Computed values

amorphous oxide with a metal composition of In:Ga:Zn = 3:1:1, In atom (bonded to 6 O at 2.09 to 2.37 Å) (the lower in coupling of 2 such), undefected host, quenched structure no. 6 | r²SCAN with semicore states (remark: such values missed their lab check, which had only other elements; a learned potential made the glass) | indium-115 quadrupolar coupling C_Q 205 MHz